DFT-PBEsol run on TaNb3C4 in P21/m, pressurized to 3 GPa finished: lattice constant a = 6.266 angstrom, unit-cell edge length b = 4.443 angstrom, lattice parameter c = 7.002 angstrom, density = 9.673 g cm⁻³, ⟨dNN⟩ = 2.207 angstrom, first-shell ⟨d⟩ at the C site = 2.325 angstrom
DFT-PBEsol run on CrAsSiO in Pmma finished: lattice constant a = 5.304 angstrom, unit-cell edge length b = 3.728 angstrom, lattice parameter c = 5.443 angstrom, density = 5.277 g cm⁻³, ⟨dNN⟩ = 2.066 angstrom
DFT-PBEsol run on FePd4Au in Pmmm, FM configuration finished: lattice constant a = 2.761 angstrom, unit-cell edge length b = 3.810 angstrom, lattice parameter c = 8.310 angstrom, density = 12.89 g cm⁻³, ⟨dNN⟩ = 2.670 angstrom
HSE06+D3 run on C7H3F2N in P21/m finished: lattice constant a = 3.777 angstrom, unit-cell edge length b = 7.500 angstrom, lattice parameter c = 10.77 angstrom, density = 1.519 g cm⁻³, ⟨dNN⟩ = 1.197 angstrom, conventional-cell β = 94.65 deg
DFT-r2SCAN run on Ga2Al3P5 in Cm, +0.75% strain applied along the [100] axis finished: lattice constant a = 12.91 angstrom, unit-cell edge length b = 3.863 angstrom, lattice parameter c = 9.468 angstrom, density = 3.043 g cm⁻³, ⟨dNN⟩ = 2.367 angstrom, smallest first-neighbour distance of aluminum = 2.365 angstrom
DFT-HSE06 run on Mg3In2P4 in C2/c, pressurized to 6 GPa finished: lattice constant a = 12.74 angstrom, unit-cell edge length b = 8.325 angstrom, lattice parameter c = 7.003 angstrom, density = 3.818 g cm⁻³, ⟨dNN⟩ = 2.474 angstrom, average of the 4 shortest interatomic distances from the In site = 2.515 angstrom
DFT-PBEsol run on YFe2O6 in P-31m finished: lattice constant a = 4.846 angstrom, lattice parameter c = 4.829 angstrom, density = 5.014 g cm⁻³, ⟨dNN⟩ = 1.892 angstrom
DFT-r2SCAN run on Cd6MgZnS6Se2 in Fmm2 finished: lattice constant a = 8.277 angstrom, unit-cell edge length b = 8.278 angstrom, lattice parameter c = 23.42 angstrom, density = 4.614 g cm⁻³, ⟨dNN⟩ = 2.497 angstrom, smallest first-neighbour distance of zinc = 2.367 angstrom
HSE06+D3 run on C2H4FNS in P-1, pressurized to 3 GPa finished: lattice constant a = 4.906 angstrom, unit-cell edge length b = 5.622 angstrom, lattice parameter c = 6.888 angstrom, density = 1.784 g cm⁻³, ⟨dNN⟩ = 1.186 angstrom, longest center-to-vertex distance in the H coordination polyhedron = 1.092 angstrom
DFT-PBEsol run on CrNbCN in P4/mmm finished: lattice constant a = 3.075 angstrom, lattice parameter c = 4.190 angstrom, density = 7.162 g cm⁻³, ⟨dNN⟩ = 2.095 angstrom, smallest first-neighbour distance of carbon = 2.095 angstrom, longest center-to-vertex distance in the C coordination polyhedron = 2.175 angstrom
DFT-PBEsol run on Mn3Ge in Pm-3m finished: lattice constant a = 3.593 angstrom, density = 8.497 g cm⁻³, ⟨dNN⟩ = 2.541 angstrom
DFT-HSE06 run on Pb3Si3N8 in P-6 finished: lattice constant a = 8.344 angstrom, lattice parameter c = 3.188 angstrom, density = 7.065 g cm⁻³, ⟨dNN⟩ = 1.840 angstrom, smallest first-neighbour distance of lead = 2.068 angstrom, longest center-to-vertex distance in the Pb coordination polyhedron = 2.196 angstrom
DFT-r2SCAN run on LiMoPO in Pmma, +2.4% biaxial strain in the (100) plane finished: lattice constant a = 5.788 angstrom, unit-cell edge length b = 3.180 angstrom, lattice parameter c = 6.435 angstrom, density = 4.202 g cm⁻³, ⟨dNN⟩ = 2.079 angstrom, smallest first-neighbour distance of phosphorus = 2.523 angstrom
DFT-PBEsol run on Na2BeGeP2 in P3m1 finished: lattice constant a = 3.639 angstrom, lattice parameter c = 10.12 angstrom, density = 2.712 g cm⁻³, ⟨dNN⟩ = 2.504 angstrom
DFT-r2SCAN run on Ta2Nb2AsP7 in P1 finished: lattice constant a = 4.754 angstrom, unit-cell edge length b = 6.608 angstrom, lattice parameter c = 6.884 angstrom, density = 7.131 g cm⁻³, ⟨dNN⟩ = 2.477 angstrom
r2SCAN+D3(BJ) run on Pt3TeSe5 in R3 finished: lattice constant a = 6.560 angstrom, lattice parameter c = 15.56 angstrom, density = 9.514 g cm⁻³, ⟨dNN⟩ = 2.534 angstrom
DFT-HSE06 run on CdHgZn2Te4 in Pm, ordered Pm structure with 46% unlike-atom pairs finished: lattice constant a = 6.353 angstrom, unit-cell edge length b = 4.481 angstrom, lattice parameter c = 8.992 angstrom, density = 6.189 g cm⁻³, ⟨dNN⟩ = 2.701 angstrom
DFT-r2SCAN run on Ca2WInO6 in Fm-3m, pressurized to 6 GPa finished: lattice constant a = 7.980 angstrom, density = 6.205 g cm⁻³, ⟨dNN⟩ = 2.120 angstrom, smallest first-neighbour distance of oxygen = 1.928 angstrom, longest center-to-vertex distance in the O coordination polyhedron = 2.062 angstrom, ΔV/V0 = -3.174 %
r2SCAN+D3(BJ) run on Hf2NbSe2Te4 in P3m1, under biaxial strain of +4.5% in the (0001) plane finished: lattice constant a = 3.957 angstrom, lattice parameter c = 19.37 angstrom, density = 7.071 g cm⁻³, ⟨dNN⟩ = 2.811 angstrom, smallest first-neighbour distance of hafnium = 2.710 angstrom, longest center-to-vertex distance in the Hf coordination polyhedron = 2.876 angstrom
rev-vdW-DF2 run on TaReTe4 in Pmmn finished: lattice constant a = 3.571 angstrom, unit-cell edge length b = 14.09 angstrom, lattice parameter c = 6.154 angstrom, density = 9.414 g cm⁻³, ⟨dNN⟩ = 2.726 angstrom
DFT-r2SCAN run on SrMgGa4 in P-6m2 finished: lattice constant a = 4.388 angstrom, lattice parameter c = 7.611 angstrom, density = 5.114 g cm⁻³, ⟨dNN⟩ = 2.734 angstrom
DFT-r2SCAN run on NiCu3Ru5 in Imm2, under biaxial strain of +1% in the (001) plane finished: lattice constant a = 3.695 angstrom, unit-cell edge length b = 8.052 angstrom, lattice parameter c = 7.738 angstrom, density = 10.88 g cm⁻³, ⟨dNN⟩ = 2.556 angstrom, smallest first-neighbour distance of ruthenium = 2.557 angstrom
DFT-PBEsol run on Na2AuCoO4 in Pm, pressurized to 4 GPa finished: lattice constant a = 3.286 angstrom, unit-cell edge length b = 5.630 angstrom, lattice parameter c = 5.704 angstrom, density = 6.013 g cm⁻³, ⟨dNN⟩ = 1.959 angstrom, smallest first-neighbour distance of gold = 1.975 angstrom
DFT-r2SCAN run on Sr6Ca6SnSi5 in P-6, under biaxial strain of +1.5% in the (0001) plane finished: lattice constant a = 8.272 angstrom, lattice parameter c = 9.678 angstrom, density = 2.969 g cm⁻³, ⟨dNN⟩ = 3.226 angstrom, smallest first-neighbour distance of tin = 3.231 angstrom, longest center-to-vertex distance in the Sn coordination polyhedron = 3.509 angstrom